Calculated properties

Crystal	System	Method	Result
pre-reactive complex for the oxidative addition reaction RuCl2(CO)2 + HCl → RuHCl3(CO)2 in the gas phase	calculated as a singlet	ωB97X-D3(BJ)	entropy at 298 K and 1 bar relative to the separated reactants -130.8 J/(mol K); total Hirshfeld charge on the first reactant's atoms -0.18 e
reactant complex of the gas-phase ligand exchange Ni(tmeda)Cl2 + SiH2Cl2 → NiH(tmeda)Cl + SiHCl3	triplet; tmeda: tetramethylethylenediamine	ωB97X-D3(BJ)	entropy at 298 K and 1 bar relative to the separated reactants -170.2 J/(mol K); Ni-Cl distance (additional bond between the two reactants) 2.89 Å; Ni-Cl Mayer bond order (additional bond between the two reactants) 0.15; total Hirshfeld charge on the first reactant's atoms 0.02 e; net spin population on the first reactant's atoms 1.97
product complex of the gas-phase reaction Hf(CH3O)(MeCp)2(CH3) + Si(OH)(NH2)3 → Hf(OSi(NH2)3)(CH3O)(MeCp)(CH3) + MeCpH	singlet; second reactant: a molecular model of a silanol on nitride; surface modeled: silicon nitride; MeCpH: 1-methylcyclopentadiene	ωB97X-D3(BJ)	entropy at 298 K and 1 bar relative to the separated reactants -165.6 J/(mol K); total Hirshfeld charge on the first reactant's atoms 0.19 e
reactant-side complex (gas-phase protolysis, MoCl5 + N2H4 → Mo(NH2NH)Cl4 + HCl)	doublet state	ωB97X-D3(BJ)	entropy at 298 K and 1 bar relative to the separated reactants -160.4 J/(mol K); total Hirshfeld charge on the first reactant's atoms -0.21 e; net spin population on the first reactant's atoms 1.00
gas-phase In(CH3)3···Zn(C2H5)2 adduct formed prior to ligand exchange to In(C2H5)(CH3)2 and Zn(C2H5)(CH3)	calculated as a singlet	ωB97X-D3(BJ)	entropy at 298 K and 1 bar relative to the separated reactants -184.4 J/(mol K); total Hirshfeld charge on the first reactant's atoms -0.08 e
the reactant complex of the gas-phase protolysis RhCp(CO)2 + HCOOH → Rh(HCOO)(CO)2 + CpH	singlet	ωB97X-D3(BJ)	entropy at 298 K and 1 bar relative to the separated reactants -154.2 J/(mol K); total Hirshfeld charge on the first reactant's atoms 0.08 e
an intermediate of the gas-phase ligand exchange TiBr4 + Al(C2H5)3 → Ti(C2H5)Br3 + Al(C2H5)2Br	singlet, with both the old and the new bonds	ωB97X-D3(BJ)	entropy at 298 K and 1 bar relative to the separated reactants -197.9 J/(mol K); Ti-Al distance (additional bond between the two reactants) 2.63 Å; Ti-Al Mayer bond order (additional bond between the two reactants) 0.23; Ti-C distance (additional bond between the two reactants) 2.47 Å; Ti-C Mayer bond order (additional bond between the two reactants) 0.46; total Hirshfeld charge on the first reactant's atoms -0.14 e
reactant complex of the gas-phase ligand exchange NbH3Cp2 + Al(CH3)3 → NbH2(CH3)Cp2 + AlH(CH3)2	calculated as a singlet	ωB97X-D3(BJ)	entropy at 298 K and 1 bar relative to the separated reactants -175.1 J/(mol K); Nb-Al distance (additional bond between the two reactants) 3.42 Å; Nb-Al Mayer bond order (additional bond between the two reactants) 0.23; total Hirshfeld charge on the first reactant's atoms 0.30 e
intermediate of the gas-phase silylation Ir(acac)(CO)2 + SiH4 → Ir(SiH3)(CO)2 + Hacac	singlet, whose only reacting bonds are the old Ir-O and the new Ir-Si; Hacac: acetylacetone (enol), acac: acetylacetonate	ωB97X-D3(BJ)	entropy at 298 K and 1 bar relative to the separated reactants -125.9 J/(mol K); Ir-H distance (additional bond between the two reactants) 1.61 Å; Ir-H Mayer bond order (additional bond between the two reactants) 0.82; total Hirshfeld charge on the first reactant's atoms 0.14 e
entrance complex for the Ti(CH3)Cl2 + HCl abstraction channel of the gas-phase H + Ti(CH3)Cl3 reaction	doublet state	ωB97X-D3(BJ)	entropy at 298 K and 1 bar relative to the separated reactants -70.5 J/(mol K); total Hirshfeld charge on the first reactant's atoms -0.04 e; net spin population on the first reactant's atoms 0.08
reactant complex of the gas-phase reaction Hf(N(CH3)2)3Cp + Si(OH)(NH2)3 → Hf(OSi(NH2)3)(N(CH3)2)2Cp + HN(CH3)2	singlet; second reactant: a molecular model of a silanol on nitride; surface modeled: silicon nitride	ωB97X-D3(BJ)	entropy at 298 K and 1 bar relative to the separated reactants -201.1 J/(mol K); total Hirshfeld charge on the first reactant's atoms 0.08 e
product complex of the gas-phase protolysis IrCp(CO)2 + N2H4 → Ir(NH2NH)(CO)2 + CpH	calculated as a singlet	ωB97X-D3(BJ)	entropy at 298 K and 1 bar relative to the separated reactants -165.3 J/(mol K); total Hirshfeld charge on the first reactant's atoms 0.09 e